[LAK on r2SCAN geometries] low-density a-InGaZnO4 (ρ = 5.24 g/cm³), O atom (bonded to 2 In and 1 Ga; 2.79 Å from the defect) at an O vacancy (charge 0; the missing O was bonded to 2 Ga and 1 Zn; nearest metals Ga at 1.4 Å, Ga at 1.6 Å, Zn at 2.2 Å, Ga at 3.3 Å and In at 3.3 Å) (remark: such values missed their lab check; a learned potential made the glass): C_Q(¹⁷O) = 4.89 MHz